| crystal | case | method | remark | result |
|---|---|---|---|---|
| all-amorphous ZrO2-on-Al2O3 stack | O vacancy (charge +2; 0.9 Å into the amorphous Al2O3 from the interface; nearest its centre are O at 1.7 Å, Zr at 2.5 Å and O at 2.7 Å) in a stack | PBEsol on HSE06 geometries | atoms' shifts narrowly missed their lab check; one small model of the interface; includes a wider rearrangement of the stack; atoms move off their sites | defect-induced O 1s BE shift in the initial-state approximation (one atom, 1.7 Å from the defect center) 0.69 eV; defect-induced Zr 3d BE shift in the initial-state approximation (one atom, 2.5 Å from the defect center) -0.16 eV; defect-induced O 1s BE shift in the initial-state approximation (one atom, 2.7 Å from the defect center) 0.47 eV; defect-induced O 1s BE shift in the initial-state approximation (one atom, 2.8 Å from the defect center) 0.23 eV; defect-induced Al 2p BE shift in the initial-state approximation (one atom, 2.9 Å from the defect center) 0.40 eV; defect-induced O 1s BE shift in the initial-state approximation (one atom, 3.0 Å from the defect center) 0.43 eV |
| monoclinic ZrO2(010) sandwiched between TiN(001) electrodes with an excess of 5.5 O atoms/nm² | N on O's site (0.7 Å outside the electrode's outer plane; nearest its centre are N at 0.0 Å, N at 1.4 Å and Ti at 2.0 Å) in a stack | PBEsol on r²SCAN geometries | atoms' shifts narrowly missed their lab check; one small model of the interface; includes a wider rearrangement of the stack; atoms move off their sites | initial-state contribution to the defect-induced O 1s binding-energy shift ΔE_B of an individual atom 2.8 Å from the defect center (algebraically 2nd highest of 3 distinct shifts at that distance) 0.05 eV; defect-induced O 1s core-level binding energy shift (initial-state approximation, single atom at 2.8 Å from the defect centre, highest-valued of 3 groups there) 0.19 eV; defect-induced Ti 2p BE shift in the initial-state approximation (one atom, 2.8 Å from the defect center) -0.05 eV; defect-induced N 1s BE shift in the initial-state approximation (one atom, 2.8 Å from the defect center) -0.27 eV; defect-induced Ti 2p BE shift in the initial-state approximation (one atom, 2.9 Å from the defect center) -0.60 eV; defect-induced Ti 2p BE shift in the initial-state approximation (one atom, 3.0 Å from the defect center) -0.07 eV |
| MIM structure with a monoclinic HfO2(001) dielectric and TiN(111) electrodes | interstitial H (0.9 Å outside the electrode's outer plane; nearest its centre are H at 0.0 Å, Ti at 1.9 Å and Ti at 2.0 Å) in a stack | PBEsol on r²SCAN geometries | atoms' shifts narrowly missed their lab check; one small model of the interface | defect-induced O 1s BE shift in the initial-state approximation (one atom, 3.4 Å from the defect center) 0.03 eV; defect-induced Ti 2p BE shift in the initial-state approximation (one atom, 3.7 Å from the defect center) 0.00 eV |
| all-amorphous Al2O3-on-In3GaZn2O8 stack | interstitial H (charge +1; 3.6 Å into the amorphous Al2O3 from the interface; nearest its centre are H at 0.0 Å, O at 1.0 Å and O at 2.1 Å) in a stack | PBEsol on HSE06 geometries | atoms' shifts narrowly missed their lab check; one small model of the interface; includes a wider rearrangement of the stack | defect-induced O 1s BE shift in the initial-state approximation (one atom, 1.0 Å from the defect center) 2.79 eV; defect-induced O 1s BE shift in the initial-state approximation (one atom, 2.1 Å from the defect center) 0.33 eV; defect-induced O 1s BE shift in the initial-state approximation (one atom, 2.2 Å from the defect center) 0.34 eV; initial-state Al 2p core-electron binding energy shift (ΔCEBE) induced by the defect on one atom lying 2.3 Å from its centre, the lower in value of 2 classes at that radius 0.70 eV; initial-state ΔBE(Al 2p) due to the defect (single atom, higher ΔBE of 2 site types 2.3 Å from defect center) 0.83 eV; defect-induced Al 2p BE shift in the initial-state approximation (one atom, 2.4 Å from the defect center) 0.80 eV |
| SiO2-covered Si3N4 | O vacancy (charge 0; 5.1 Å into the amorphous SiO2 from the interface; nearest its centre are Si at 1.3 Å, Si at 1.3 Å and O at 2.1 Å) in a stack | PBEsol on HSE06 geometries | atoms' shifts narrowly missed their lab check; one small model of the interface | defect-induced O 1s BE shift in the initial-state approximation (one atom, 2.6 Å from the defect center) 0.00 eV; defect-induced Si 2p BE shift in the initial-state approximation (one atom, 3.3 Å from the defect center) 0.04 eV; defect-induced O 1s BE shift in the initial-state approximation (one atom, 3.4 Å from the defect center) -0.06 eV; defect-induced Si 2p BE shift in the initial-state approximation (one atom, 3.5 Å from the defect center) 0.08 eV; defect-induced O 1s BE shift in the initial-state approximation (one atom, 3.7 Å from the defect center) -0.07 eV; defect-induced ΔE_B(O 1s) (initial state, averaged over 2 atoms 3.8 Å from the defect center) -0.01 eV |
| HfO2/SiO2 on Si(001) | interstitial O (charge 0; 1.1 Å into the amorphous SiO2 from the Si/SiO2 interface at the channel's upper face; nearest its centre are O at 0.0 Å, Si at 1.6 Å and Si at 1.6 Å) in a stack | PBEsol on HSE06 geometries | atoms' shifts narrowly missed their lab check; one small model of the interface; atoms move off their sites | defect-induced O 1s BE shift in the initial-state approximation (one atom, 4.1 Å from the defect center) -0.01 eV; defect-induced Si 2p BE shift in the initial-state approximation (one atom, 4.1 Å from the defect center) 0.43 eV |
| all-amorphous Al2O3-on-InGa3Zn2O8 stack | N on O's site with added H (charge +6; 1.6 Å into the amorphous InGa3Zn2O8 from the interface; nearest its centre are O at 1.2 Å, N at 1.7 Å and H at 1.7 Å) in a stack | PBEsol on HSE06 geometries | atoms' shifts narrowly missed their lab check; one small model of the interface; includes a wider rearrangement of the stack; an unsure alignment | defect-induced O 1s BE shift in the initial-state approximation (one atom, 1.2 Å from the defect center) 3.67 eV; defect-induced O 1s BE shift in the initial-state approximation (one atom, 1.7 Å from the defect center) 1.65 eV; defect-induced O 1s BE shift in the initial-state approximation (one atom, 1.9 Å from the defect center) 3.78 eV; defect-induced Al 2p BE shift in the initial-state approximation (one atom, 1.9 Å from the defect center) 1.13 eV; defect-induced O 1s BE shift in the initial-state approximation (one atom, 2.7 Å from the defect center) 1.43 eV; defect-induced O 1s BE shift in the initial-state approximation (one atom, 2.9 Å from the defect center) 1.11 eV |
| amorphous SiO2 on amorphous InGaZnO4 (model 2) | O vacancy with 2 N in place of 2 O beside it (charge +5; spin moment 1 μB; 4.0 Å into the amorphous InGaZnO4 from the interface; nearest its centre are N at 1.0 Å, N at 1.0 Å and O at 2.6 Å) in a stack | PBEsol on HSE06 geometries | atoms' shifts narrowly missed their lab check; one small model of the interface; includes a wider rearrangement of the stack; an unsure alignment; atoms move off their sites; the defect has rebonded away from its first site | defect-induced O 1s BE shift in the initial-state approximation (one atom, 3.9 Å from the defect center) 0.35 eV; defect-induced ΔE_B(O 1s) (initial state, averaged over 2 atoms 4.0 Å from the defect center) 0.68 eV; defect-induced Ga 2p BE shift in the initial-state approximation (one atom, 4.0 Å from the defect center) 0.74 eV; defect-induced Ga 2p BE shift in the initial-state approximation (one atom, 4.1 Å from the defect center) 0.92 eV; defect-induced O 1s BE shift in the initial-state approximation (one atom, 4.2 Å from the defect center) 1.40 eV; defect-induced Zn 2p BE shift in the initial-state approximation (one atom, 4.5 Å from the defect center) 1.13 eV |
| amorphous Al2O3 on amorphous InGaZn4O7 | interstitial O (charge -2; 2.2 Å into the amorphous InGaZn4O7 from the interface; nearest its centre are O at 0.0 Å, In at 2.1 Å and In at 2.1 Å) in a stack | PBEsol on HSE06 geometries | atoms' shifts narrowly missed their lab check; one small model of the interface; includes a wider rearrangement of the stack | defect-induced O 1s BE shift in the initial-state approximation (one atom, 3.2 Å from the defect center) -0.27 eV; defect-induced O 1s BE shift in the initial-state approximation (one atom, 3.3 Å from the defect center) -0.70 eV; defect-induced O 1s BE shift in the initial-state approximation (one atom, 3.4 Å from the defect center) -1.03 eV; defect-induced O 1s BE shift in the initial-state approximation (one atom, 3.8 Å from the defect center) -0.32 eV |
| Al2O3/4H-SiC(0001) interface | interstitial H (charge +1; 1.2 Å into the amorphous Al2O3 from the interface at the Si face (0001) of 4H-SiC; nearest its centre are H at 0.0 Å, O at 1.0 Å and Si at 2.3 Å) in a stack | PBEsol on HSE06 geometries | atoms' shifts narrowly missed their lab check; one small model of the interface | defect-induced O 1s BE shift in the initial-state approximation (one atom, 1.0 Å from the defect center) 3.05 eV; defect-induced Si 2p BE shift in the initial-state approximation (one atom, 2.3 Å from the defect center) 1.13 eV; defect-induced O 1s BE shift in the initial-state approximation (one atom, 2.3 Å from the defect center) 0.43 eV; defect-induced Al 2p BE shift in the initial-state approximation (one atom, 2.4 Å from the defect center) 0.83 eV; defect-induced O 1s BE shift in the initial-state approximation (one atom, 2.5 Å from the defect center) 0.60 eV; defect-induced O 1s BE shift in the initial-state approximation (one atom, 2.7 Å from the defect center) 0.41 eV |
| all-amorphous HfO2-on-In2O3 stack | O vacancy (charge +2; 1.3 Å into the amorphous In2O3 from the interface; nearest its centre are In at 2.1 Å, O at 2.1 Å and O at 2.3 Å) in a stack | PBEsol on HSE06 geometries | atoms' shifts narrowly missed their lab check; one small model of the interface; includes a wider rearrangement of the stack | defect-induced O 1s BE shift in the initial-state approximation (one atom, 2.6 Å from the defect center) 0.02 eV; defect-induced In 3d BE shift in the initial-state approximation (one atom, 2.6 Å from the defect center) 0.64 eV; defect-induced O 1s BE shift in the initial-state approximation (one atom, 2.7 Å from the defect center) 0.17 eV; defect-induced O 1s BE shift in the initial-state approximation (one atom, 2.9 Å from the defect center) 0.63 eV; initial-state O 1s core-electron binding energy shift (ΔCEBE) induced by the defect on one atom lying 3.0 Å from its centre, the lower in value of 2 classes at that radius -0.01 eV; defect-induced initial-state O 1s binding-energy shift averaged over 2 atoms 3.0 Å from the defect center (higher-valued of 2 site types at that distance) 0.40 eV |
| SiO2 on relaxed Si0.25Ge0.75(001) | Ge dangling bond (backed by two Ge and one Si) (charge -1; 0.3 Å into the Si0.25Ge0.75 from the interface; nearest its centre are Ge at 0.0 Å, Si at 2.4 Å and Ge at 2.5 Å) in a stack | PBEsol on HSE06 geometries | atoms' shifts narrowly missed their lab check; one small model of the interface; the alloy is an ordered stand-in | defect-induced O 1s BE shift in the initial-state approximation (one atom, 3.4 Å from the defect center) -0.58 eV; defect-induced O 1s BE shift in the initial-state approximation (one atom, 3.5 Å from the defect center) -0.58 eV; defect-induced ΔE_B(Ge 2p) (initial state, averaged over 2 atoms 3.8 Å from the defect center) -0.32 eV; defect-induced ΔE_B(O 1s) (initial state, averaged over 2 atoms 3.8 Å from the defect center) -0.28 eV; defect-induced Si 2p BE shift in the initial-state approximation (one atom, 3.9 Å from the defect center) -0.39 eV; defect-induced Si 2p BE shift in the initial-state approximation (one atom, 4.0 Å from the defect center) -0.33 eV |
| amorphous HfO2 on amorphous In3GaZn2O8 | interstitial H (charge +1; 6.2 Å into the amorphous In3GaZn2O8 from the interface; nearest its centre are H at 0.0 Å, O at 1.0 Å and O at 1.4 Å) in a stack | PBEsol on HSE06 geometries | atoms' shifts narrowly missed their lab check; one small model of the interface | defect-induced O 1s BE shift in the initial-state approximation (one atom, 3.8 Å from the defect center) 0.19 eV; defect-induced O 1s BE shift in the initial-state approximation (one atom, 3.9 Å from the defect center) 0.14 eV; defect-induced In 3d BE shift in the initial-state approximation (one atom, 3.9 Å from the defect center) 0.13 eV |
| all-amorphous Al2O3-on-InGaZnO4 stack | O vacancy with added 2 H (charge +4; 6.3 Å into the amorphous InGaZnO4 from the interface; nearest its centre are Ga at 1.8 Å, O at 2.1 Å and O at 2.1 Å) in a stack | PBEsol on HSE06 geometries | atoms' shifts narrowly missed their lab check; one small model of the interface; includes a wider rearrangement of the stack; an unsure alignment; the passivant doesn't stay bonded at the defect | defect-induced O 1s BE shift in the initial-state approximation (one atom, 3.3 Å from the defect center) 0.44 eV; defect-induced Zn 2p BE shift in the initial-state approximation (one atom, 3.8 Å from the defect center) 0.81 eV; defect-induced O 1s BE shift in the initial-state approximation (one atom, 3.9 Å from the defect center) 0.55 eV; defect-induced In 3d BE shift in the initial-state approximation (one atom, 4.7 Å from the defect center) 0.33 eV; defect-induced O 1s BE shift in the initial-state approximation (one atom, 4.7 Å from the defect center) 0.35 eV; defect-induced O 1s BE shift in the initial-state approximation (one atom, 4.8 Å from the defect center) 0.24 eV |
| monoclinic HfO2(001) on amorphous SiO2 | O vacancy with added 2 F (charge 0; 0.1 Å into the amorphous SiO2 from the interface; nearest its centre are F at 1.1 Å, F at 1.4 Å and Si at 2.0 Å) in a stack | PBEsol on HSE06 geometries | atoms' shifts narrowly missed their lab check; one small model of the interface; atoms move off their sites | initial-state O 1s core-electron binding energy shift (ΔCEBE) induced by the defect on one atom lying 3.2 Å from its centre, the lower in value of 2 classes at that radius -0.78 eV; initial-state ΔBE(O 1s) due to the defect (single atom, higher ΔBE of 2 site types 3.2 Å from defect center) 0.01 eV; initial-state O 1s core-electron binding energy shift (ΔCEBE) induced by the defect on one atom lying 3.3 Å from its centre, the lower in value of 2 classes at that radius -0.18 eV; initial-state ΔBE(O 1s) due to the defect (single atom, higher ΔBE of 2 site types 3.3 Å from defect center) 0.14 eV; defect-induced O 1s BE shift in the initial-state approximation (one atom, 3.4 Å from the defect center) -0.15 eV; defect-induced O 1s BE shift in the initial-state approximation (one atom, 3.5 Å from the defect center) -0.09 eV |
| Mo(110)/a-Al2O3/Mo(110) MIM structure with 6.2 added oxygen atoms per nm² | Ti on Al's site (2.3 Å into the amorphous Al2O3 from the electrode's outer plane; nearest its centre are Ti at 0.0 Å, O at 1.9 Å and O at 2.0 Å) in a stack | PBEsol on r²SCAN geometries | atoms' shifts narrowly missed their lab check; one small model of the interface; the stack has a lower, rebuilt form; includes a wider rearrangement of the stack; atoms move off their sites | defect-induced O 1s BE shift in the initial-state approximation (one atom, 1.9 Å from the defect center) -0.54 eV; defect-induced O 1s XPS binding energy shift in the initial-state approximation for an atom located 2.0 Å from the center of the defect, ranked 3rd of the 3 types there in descending order of value 0.29 eV; initial-state contribution to the defect-induced O 1s binding-energy shift ΔE_B of an individual atom 2.0 Å from the defect center (algebraically 2nd highest of 3 distinct shifts at that distance) 0.35 eV; defect-induced O 1s core-level binding energy shift (initial-state approximation, single atom at 2.0 Å from the defect centre, highest-valued of 3 groups there) 0.50 eV; defect-induced Mo 3d BE shift in the initial-state approximation (one atom, 2.8 Å from the defect center) 0.25 eV; defect-induced Al 2p BE shift in the initial-state approximation (one atom, 3.0 Å from the defect center) 0.05 eV |